DFT results

Crystal  Space group  Theory  Result
ThNi2Si  Cmcm  r2SCAN  energy of formation -0.69 eV/atom
calcium copper oxide (CaCu2O2)  I41/amd, #141  r²SCAN+rVV10  energy of formation -1.56 eV/atom
N3S3Cl3  R3m  HSE06+D3  net moment 0.00 μB/atom
cobalt ruthenium phosphide (CoRuP)  P4/nmm, #129  r2SCAN  density 8.38 g/cm³; energy above competing phases 140 meV/atom; cohesive energy 5.15 eV/atom; states at Fermi level 0.83 per eV per atom
Ni6PdPt intermetallic  P-6m2, #187  PBE  volume 12.2 Å³/atom
Bi2Sb2Te3Se3  R-3m  r²SCAN+D4  net moment 0.00 μB/atom
Th2NbVS6  P21/c  r2SCAN  largest atomic moment 2.10 μB; magnetisation 0.00 T; size of the spin polarisation at Fermi level 24 %; lead of parallel spins over the best other order -140.7 meV per magnetic atom
Ba2Pd4Ag3In3  Pmm2  r2SCAN  shear modulus 24 GPa; Young's modulus 65 GPa